{"formula": "SnGeSe4", "sg": "P-42c", "xc": "r2SCAN+rVV10 and r2SCAN", "centre of the most intense infrared absorption band [cm-1]": 225, "band strength A of the most intense IR absorption [km/mol]": 368, "total intensity of the IR-active modes [km/mol]": 1011, "highest polar longitudinal optical phonon frequency [cm-1]": 311}
{"formula": "WLa2SrO7", "sg": "P21/c", "xc": "r²SCAN", "centre of the most intense infrared absorption band [cm-1]": 309, "band strength A of the most intense IR absorption [km/mol]": 1898, "total intensity of the IR-active modes [km/mol]": 11833, "highest polar longitudinal optical phonon frequency [cm-1]": 795}
{"formula": "V2O3F", "sg": "Imma", "xc": "r2SCAN+U and HSE06", "centre of the most intense infrared absorption band [cm-1]": 522, "band strength A of the most intense IR absorption [km/mol]": 1398, "total intensity of the IR-active modes [km/mol]": 6840, "highest polar longitudinal optical phonon frequency [cm-1]": 866}
{"formula": "magnesium zirconate", "sg": "R3c", "xc": "r²SCAN", "centre of the most intense infrared absorption band [cm-1]": 401, "band strength A of the most intense IR absorption [km/mol]": 1038, "total intensity of the IR-active modes [km/mol]": 5338, "highest polar longitudinal optical phonon frequency [cm-1]": 757}
{"formula": "β-K2SO4-type barium orthosilicate", "xc": "r²SCAN", "centre of the most intense infrared absorption band [cm-1]": 907, "band strength A of the most intense IR absorption [km/mol]": 892, "total intensity of the IR-active modes [km/mol]": 4478, "highest polar longitudinal optical phonon frequency [cm-1]": 979}
{"formula": "MnAg2F6", "sg": "C2/m", "xc": "r2SCAN+U and HSE06", "centre of the most intense infrared absorption band [cm-1]": 583, "band strength A of the most intense IR absorption [km/mol]": 733, "total intensity of the IR-active modes [km/mol]": 2391, "highest polar longitudinal optical phonon frequency [cm-1]": 663}
{"formula": "MgBa2Ge2O7", "sg": "P-421m", "xc": "r²SCAN", "centre of the most intense infrared absorption band [cm-1]": 314, "band strength A of the most intense IR absorption [km/mol]": 1332, "total intensity of the IR-active modes [km/mol]": 6172, "highest polar longitudinal optical phonon frequency [cm-1]": 853}
{"formula": "V2HfMgO6", "sg": "P1", "xc": "r2SCAN+U and HSE06", "centre of the most intense infrared absorption band [cm-1]": 449, "band strength A of the most intense IR absorption [km/mol]": 1368, "total intensity of the IR-active modes [km/mol]": 9590, "highest polar longitudinal optical phonon frequency [cm-1]": 764}
{"formula": "VCuO3F", "sg": "P-1", "xc": "r2SCAN and HSE06", "centre of the most intense infrared absorption band [cm-1]": 485, "band strength A of the most intense IR absorption [km/mol]": 1282, "total intensity of the IR-active modes [km/mol]": 7779, "highest polar longitudinal optical phonon frequency [cm-1]": 1047}
{"formula": "TcCs2F6", "sg": "P-3m1", "xc": "r2SCAN and HSE06", "centre of the most intense infrared absorption band [cm-1]": 546, "band strength A of the most intense IR absorption [km/mol]": 1128, "total intensity of the IR-active modes [km/mol]": 1969, "highest polar longitudinal optical phonon frequency [cm-1]": 611}
{"formula": "KMgCl3", "sg": "P4/mbm", "xc": "r²SCAN", "centre of the most intense infrared absorption band [cm-1]": 278, "band strength A of the most intense IR absorption [km/mol]": 326, "total intensity of the IR-active modes [km/mol]": 1107, "highest polar longitudinal optical phonon frequency [cm-1]": 349}
{"formula": "VSrSi2O6", "sg": "C2/c", "xc": "r2SCAN+U and HSE06", "centre of the most intense infrared absorption band [cm-1]": 851, "band strength A of the most intense IR absorption [km/mol]": 1098, "total intensity of the IR-active modes [km/mol]": 6821, "highest polar longitudinal optical phonon frequency [cm-1]": 1127}
{"formula": "CoZnCuF6", "sg": "C2/c", "xc": "r2SCAN+U and HSE06", "centre of the most intense infrared absorption band [cm-1]": 420, "band strength A of the most intense IR absorption [km/mol]": 460, "total intensity of the IR-active modes [km/mol]": 2003, "highest polar longitudinal optical phonon frequency [cm-1]": 542}
{"formula": "Pt2PdNiO6", "sg": "Cmmm", "xc": "r2SCAN+U and HSE06", "centre of the most intense infrared absorption band [cm-1]": 629, "band strength A of the most intense IR absorption [km/mol]": 1485, "total intensity of the IR-active modes [km/mol]": 3741, "highest polar longitudinal optical phonon frequency [cm-1]": 750}
{"formula": "CuBF5", "sg": "C2/c", "xc": "r2SCAN and HSE06", "centre of the most intense infrared absorption band [cm-1]": 1080, "band strength A of the most intense IR absorption [km/mol]": 786, "total intensity of the IR-active modes [km/mol]": 2769, "highest polar longitudinal optical phonon frequency [cm-1]": 1190}
{"formula": "Zr3La4O12", "sg": "P1", "xc": "r²SCAN", "centre of the most intense infrared absorption band [cm-1]": 318, "band strength A of the most intense IR absorption [km/mol]": 1996, "total intensity of the IR-active modes [km/mol]": 20934, "highest polar longitudinal optical phonon frequency [cm-1]": 688}
{"formula": "orthorhombic SrSnO3", "sg": "Pnma", "xc": "r²SCAN", "centre of the most intense infrared absorption band [cm-1]": 625, "band strength A of the most intense IR absorption [km/mol]": 470, "total intensity of the IR-active modes [km/mol]": 3678, "highest polar longitudinal optical phonon frequency [cm-1]": 729}
{"formula": "Au2Se4O11", "sg": "C2/c", "xc": "r²SCAN", "centre of the most intense infrared absorption band [cm-1]": 664, "band strength A of the most intense IR absorption [km/mol]": 1736, "total intensity of the IR-active modes [km/mol]": 9502, "highest polar longitudinal optical phonon frequency [cm-1]": 914}
{"formula": "Rb2UO2Cl4·2H2O", "sg": "P-1", "xc": "r²SCAN", "centre of the most intense infrared absorption band [cm-1]": 3744, "band strength A of the most intense IR absorption [km/mol]": 1278, "total intensity of the IR-active modes [km/mol]": 5048, "highest polar longitudinal optical phonon frequency [cm-1]": 3755}
{"formula": "Ag2CdSiTe2Se2", "sg": "Fmm2", "xc": "r2SCAN+rVV10 and r2SCAN", "centre of the most intense infrared absorption band [cm-1]": 365, "band strength A of the most intense IR absorption [km/mol]": 402, "total intensity of the IR-active modes [km/mol]": 1443, "highest polar longitudinal optical phonon frequency [cm-1]": 390}
{"formula": "In4P6N12S", "sg": "Cm", "xc": "r²SCAN", "centre of the most intense infrared absorption band [cm-1]": 985, "band strength A of the most intense IR absorption [km/mol]": 4029, "total intensity of the IR-active modes [km/mol]": 33645, "highest polar longitudinal optical phonon frequency [cm-1]": 1265}
{"formula": "KMoO5PCl", "sg": "P4/nmm", "xc": "r2SCAN+U and HSE06", "centre of the most intense infrared absorption band [cm-1]": 991, "band strength A of the most intense IR absorption [km/mol]": 4239, "total intensity of the IR-active modes [km/mol]": 7285, "highest polar longitudinal optical phonon frequency [cm-1]": 1178}
{"formula": "scandium metaphosphate", "sg": "Cc", "xc": "r²SCAN", "centre of the most intense infrared absorption band [cm-1]": 1082, "band strength A of the most intense IR absorption [km/mol]": 1726, "total intensity of the IR-active modes [km/mol]": 12608, "highest polar longitudinal optical phonon frequency [cm-1]": 1336}
{"formula": "MgBa2SbAs", "sg": "Cmc21", "xc": "r2SCAN+rVV10 and r2SCAN", "centre of the most intense infrared absorption band [cm-1]": 127, "band strength A of the most intense IR absorption [km/mol]": 223, "total intensity of the IR-active modes [km/mol]": 1315, "highest polar longitudinal optical phonon frequency [cm-1]": 269}